DFT results

## ErPd3Zn2 in P63/mmc, (10-12) surface
r²SCAN results
workfunction: 3.63 eV

## PdPtSi₂ in #11
r²SCAN results
G: 76 GPa
E: 199 GPa

## SrNi₂(AsO₄)₂ in #148
r2SCAN+U results
min ω_opt(Γ): 66 cm-1

## Zr₃P (100) in #86
PBEsol results
surface energy σ: 2.08 J/m^2